First-principles data

amorphous HfO$_2$ with 6.7 OH/nm², H2O adsorbed on a full inhibitor layer of 1-octanethiol (bound by OctSH + OH* → C8H17S* + H2O; 4.2 per nm²), slab cell with a surface area of 1.19 nm² / r2SCAN+rVV10 (remark: one patch of a glass that a learned potential made) / shortest distance from the molecule's O to the surface's Hf: 2.31 Å / shortest distance from the molecule's H to the surface's O: 1.75 Å / shortest distance from the molecule's H to the surface's S: 2.61 Å / net Bader charge of the adsorbed molecule: -0.01 e